First-principles data

We ran r2SCAN on HSE06 geometries on an Y_Zr-H_i pair in monoclinic ZrO2 (charge -1, spin 1/2, about C1 symmetry) (remark: this charge is never the stable one) and found that its spin population summed over all H atoms is 0.01 electrons, its spin population summed over all O atoms is 0.30 electrons, its spin population summed over all Y atoms is 0.00 electrons and its spin population summed over all Zr atoms is 0.69 electrons.
When a W_Hf-H_i pair in monoclinic HfO2 (charge -1, spin 1, about C1 symmetry) is calculated with PBEsol on HSE06 geometries, the spin population summed over all H atoms is 0.08 electrons, the spin population summed over all Hf atoms is 0.13 electrons, the spin population summed over all O atoms is 0.46 electrons and the spin population summed over all W atoms is 1.32 electrons.